Within ωB97M-V with measured sublimation enthalpies, the reaction Ru(C6H6)(tmm)(g) + 2 N2H4(g) → Ru(s) + C6H6(g) + 4 HCN(g) + 5 H2(g) (tmm: trimethylenemethane) (remark: this method missed its lab check) is found to have a ΔH_298K for the reaction of 1.35 eV.
the reaction 6 MoOCl3(g) → Mo(s) + 4 MoOCl4(g) + MoO2Cl2(g) was studied in ωB97M-V with measured sublimation enthalpies (remark: this method missed its lab check), where its ΔH_298K for the reaction equals 0.81 eV.
Within ωB97M-V with measured sublimation enthalpies, the reaction Rh(C2H4)2Cp(g) + 1/4 CH3OH(g) → Rh(s) + 2 C2H4(g) + 5/2 C2H2(g) + 1/4 CO(g) + 1/2 H2(g) (remark: this method missed its lab check) is found to have a ΔH_298K for the reaction of 4.74 eV.